Calculated properties

- initially unpassivated ZrN(100) with hydrogen adsorbed to an areal density of 28.6 atoms/nm², simulation cell with a 0.84 nm² cross-section parallel to the surface: r²SCAN+rVV10 (remark: a rebuilt layer, which a real surface needn't reach) work function 3.56 eV, change in work function from the unmodified surface 1.27 eV
- hydroxylated α-Al₂O₃(1-102) with 4.1 terminal and 4.1 bridging OH per nm², ordered monolayer of the silanetriol C10H7F17O3Si (O-H* + R-Si(OH)3 → O-Si(OH)2R* + H2O, R = 1H,1H,2H,2H-perfluorodecyl), 2.74 molecules/nm², 2 per cell: rev-vdW-DF2 (remark: not checked against measurements; the silanes aren't cross-linked) reaction energy per molecule (from the uncoated surface and the gas, negative if favourable) -2.49 eV, reaction energy per area (from the uncoated surface and the gas, negative if favourable) -6.8 eV/nm²
- the reaction WF6* → WF5* + F* on Si-terminated tetragonal WSi2(112) precovered with 7.2 H per nm², 1.24 nm² cell: harmonic transition-state theory on optB88-vdW//rev-vdW-DF2 (remark: the same calculation in rev-vdW-DF2 missed its lab check on clean surfaces' barriers; the layer rearranges into a higher form than its reference, and a lower one may exist; only an estimate, as no saddle converged; may be too fast, as any rise to the separated fragments isn't counted) log10 of the forward rate constant in s⁻¹ (200 °C) 7.4, log10 of the forward rate constant in s⁻¹ (300 °C) 8.2, log10 of the forward rate constant in s⁻¹ (400 °C) 8.8
- monoclinic HfO2 (space group P21/c), Mg on Hf's site next to S on O's site, charge -1, spin 1/2, on the O site with 3 Hf at a mean 2.08 Å, about C1 symmetry, nucleus: Hf with 6 O at 2.09 to 2.22 Å and 1 S at 2.47 Å, 2.47 Å from the atom with the most spin: r²SCAN on HSE06 geometries (remark: this charge is never the stable one; the isotropic part lacks core polarization) isotropic ¹⁷⁷Hf hyperfine coupling a -18.1 MHz, axial ¹⁷⁷Hf hyperfine coupling b (A∥ = a + 2b) -0.75 MHz
- protolytic elimination of HCl from SiH₂ClOH + H₂O to form SiH₂(OH)₂ in the gas phase: transition-state theory with Eckart tunneling on r²SCAN-D4//ωB97X-D3(BJ) (remark: the same calculation in ωB97M-V missed its lab check on rates) log10 of the rate constant in cm³ molecule⁻¹ s⁻¹ (100 °C, high-pressure limit) -22.9, log10 of the rate constant in cm³ molecule⁻¹ s⁻¹ (200 °C, high-pressure limit) -21.0, log10 of the rate constant in cm³ molecule⁻¹ s⁻¹ (300 °C, high-pressure limit) -19.7, log10 of the rate constant in cm³ molecule⁻¹ s⁻¹ (400 °C, high-pressure limit) -18.8
- wurtzite Zn0.67Mg0.33O with Se on 4.17% of the anion sites, stress-free, one quasi-random Zn32Mg16O46Se2 cell, uniform polarization reversal through the layered hexagonal structure: r²SCAN (remark: the same calculation in r2SCAN+rVV10 missed its lab check; real films switch at far lower fields) intrinsic coercive field from the path's steepest slope (forward) 13.3 MV/cm, intrinsic coercive field from the path's steepest slope (backward) 12.3 MV/cm
- hydroxylated α-cristobalite SiO₂(101) (single silanols, 4.9 OH/nm²), band of the symmetric Hf-N stretch of N bonded to two C and Hf (mixed with the rock of CH3 bonded to N; symmetric N-C stretch of CH3 bonded to N; one mode per cell) at the reacting site after the step Zn-O-H* + Hf(NMe2)4 → Zn-O-Hf(NMe2)3* + HNMe2 (earlier: ZnMe2 binds at O-H and loses Me as CH4, then H2O replaces the grafted group's Me with OH, releasing CH4), cell covering 1.6 square nanometres: GGA-PBEsol (remark: such values missed their lab check in r2SCAN+rVV10; the product may have lower forms) harmonic wavenumber 520 cm-1
- non-crystalline In–Ga–Zn oxide with [In]:[Ga]:[Zn] = 3:1:1, O atom (bonded to 2 In and 2 Zn at 1.91 to 2.20 Å), undefected host, quenched structure no. 8: r²SCAN with semicore states (remark: such values missed their lab check; a learned potential made the glass) quadrupole coupling C_Q of ¹⁷O 2.74 MHz
- rutile tin(IV) oxide (space group P4₂/mnm), manganese-for-tin substitution, total magnetization (μB): 3 for q = 0, 4 for q = -1: r²SCAN (remark: one charge would lose its carrier to a band; from an extrapolated curve; such barriers missed their lab check, and real ones can be far lower) Marcus capture barrier (electron capture at charge 0) 0.45 eV, Marcus capture barrier (hole capture at charge -1) 0.40 eV
- the reaction HCOOH* → COOH* + H* on Mo(110) precovered with 2.3 (EtCp) per nm², 1.75 nm² cell: harmonic transition-state theory on rev-vdW-DF2 (remark: this method missed its lab check on clean surfaces' barriers; the barrier may be far too high, as the path may not begin at the reactant's lowest pose) log10 of the forward rate constant in s⁻¹ (200 °C) 10.3, log10 of the forward rate constant in s⁻¹ (300 °C) 10.9, log10 of the forward rate constant in s⁻¹ (400 °C) 11.3, log10 of the backward rate constant in s⁻¹ (300 °C, per site at unit coverages) 6.8
- pair of identically oriented GaSe monolayers stacked as AbbA BccB, under +2% biaxial strain, stacking listed bottom to top, anions in uppercase: rev-vdW-DF2 with spin-orbit coupling (remark: not checked against measurements) mean electrostatic potential at the upper layer's atoms minus the lower's -22.9 mV
- Si3Ge (P-4m2) with Ga on 0.694% of the Si sites (2.5×10²⁰ cm⁻³), ordered alloy, periodic array of neutral dopants, site beside 2 Si and 2 Ge, at the undoped r2SCAN lattice, site symmetry mm2: r²SCAN (remark: not checked against measurements; another form is close in energy, and other methods may prefer it) change from spin-orbit coupling in the Fermi level's depth in the band (undoped host with as many holes in rigid bands) 0.035 eV
- a-Si₄O₅N₂, reaction Si-O + HBr → Si-Br + H-O of one molecule with one Si-O bond, a single typical 1.61 Å bond between the attacked Si (bound to 3 O, 1 N) and the leaving O (bound to 2 Si, bond angle 149°): r²SCAN on r²SCAN+rVV10 geometries (remark: barely checked against measurements; a learned potential made the glass; probably about 0.2 eV too low, to judge by coupled cluster on molecules; the attacked bond doesn't fully break) transition-state energy (relative to the free gas and the empty glass) 2.56 eV, activation barrier (from the molecule's lowest state beside the bond) 0.67 eV
- Pca2₁ Hf₀.₅Zr₀.₅O₂ with Al on 3.12% and P on 3.12% of the cation sites, stress-free, Hf₁₅Zr₁₅AlPO₆₄ SQS supercell, one configuration: GGA-PBEsol (remark: not checked against measurements; uncertain, as one strain is very soft) Hill bulk modulus 193 GPa, Hill shear modulus 88 GPa
- NH₃-assisted oxidation by H₂O₂ in water of the Si-Ge bond in a SiH(OH)₂-GeH₃ cluster representing SiGe, 3 extra explicit H2O, preassociated etchant at 1 mol/L, multistep oxidation: ωB97M-V/SMD//B3LYP-D4 (remark: this method missed its lab check) Gibbs energy of the reactant complex relative to the separated reactants (25 °C) 22.4 kJ/mol, Gibbs energy of the first transition state relative to the separated reactants (Si-O forms and H transfer, 25 °C) 42.1 kJ/mol, Gibbs energy of the intermediate relative to the separated reactants (adduct, 25 °C) 27.4 kJ/mol, Gibbs energy of the second transition state relative to the separated reactants (Ge-O forms, Si-Ge breaks, O-O breaks and 2 H transfers, 25 °C) 51.9 kJ/mol, Gibbs energy of the product complex relative to the separated reactants (25 °C) -444.9 kJ/mol
- P_Zr in a-Ru₅₀Zr₅₀, avg. over sites: RPBE on r²SCAN geometries (remark: not checked against measurements; a learned potential made the glass; only 1 site gave a value) substitution energy (against bulk P and bulk Zr) 0.32 eV